Computed values

We ran r2SCAN meta-GGA on La<sub>5</sub>Cu<sub>2</sub>Zn<sub>5</sub> (#12) and found that its reflectivity (450 nm) is 54 %, its reflectivity (550 nm) is 62 %, its reflectivity (633 nm) is 66 % and its reflectivity (650 nm) is 66 %.
We ran r2SCAN meta-GGA on Ba2MgAg3As4 (P-4m2) and found that its reflectivity (450 nm) is 37 %, its reflectivity (550 nm) is 36 %, its reflectivity (633 nm) is 31 % and its reflectivity (650 nm) is 29 %.
We ran r2SCAN meta-GGA on MgIr<sub>2</sub>Cu (#12) and found that its reflectivity (450 nm) is 61 %, its reflectivity (550 nm) is 58 %, its reflectivity (633 nm) is 63 % and its reflectivity (650 nm) is 63 %.
We ran r2SCAN meta-GGA on Sr<sub>3</sub>Tl<sub>5</sub> (#63) and found that its reflectivity (450 nm) is 62 %, its reflectivity (550 nm) is 65 %, its reflectivity (633 nm) is 69 % and its reflectivity (650 nm) is 69 %.
We ran r2SCAN meta-GGA on Y6Pt2Sn (Immm) and found that its reflectivity (450 nm) is 43 %, its reflectivity (550 nm) is 49 %, its reflectivity (633 nm) is 54 % and its reflectivity (650 nm) is 54 %.
We ran r²SCAN+rVV10 on BaRhIrSb2 (I-4m2) and found that its reflectivity (450 nm) is 37 %, its reflectivity (550 nm) is 40 %, its reflectivity (633 nm) is 48 % and its reflectivity (650 nm) is 50 %.
When Y<sub>2</sub>Ni<sub>2</sub>Ga (#71) is calculated with r2SCAN meta-GGA, the reflectivity (450 nm) is 54 %, the reflectivity (550 nm) is 55 %, the reflectivity (633 nm) is 53 % and the reflectivity (650 nm) is 54 %.
We ran r2SCAN meta-GGA on Zr2Pt2Zn15 (R-3m) and found that its reflectivity (450 nm) is 43 %, its reflectivity (550 nm) is 50 %, its reflectivity (633 nm) is 55 % and its reflectivity (650 nm) is 57 %.
When AuIn (#63) is calculated with r2SCAN meta-GGA, the reflectivity (450 nm) is 80 %, the reflectivity (550 nm) is 79 %, the reflectivity (633 nm) is 77 % and the reflectivity (650 nm) is 77 %.
We ran r²SCAN+rVV10 on Ba<sub>2</sub>Ag<sub>3</sub>SnBi<sub>4</sub> (#115) and found that its reflectivity (450 nm) is 49 %, its reflectivity (550 nm) is 54 %, its reflectivity (633 nm) is 51 % and its reflectivity (650 nm) is 51 %.
When CaYPd2 (P4/mmm) is calculated with r2SCAN meta-GGA, the reflectivity (450 nm) is 40 %, the reflectivity (550 nm) is 59 %, the reflectivity (633 nm) is 69 % and the reflectivity (650 nm) is 70 %.
When CoNi<sub>6</sub>Zn (#123) is calculated with r2SCAN meta-GGA, the reflectivity (450 nm) is 64 %, the reflectivity (550 nm) is 69 %, the reflectivity (633 nm) is 69 % and the reflectivity (650 nm) is 69 %.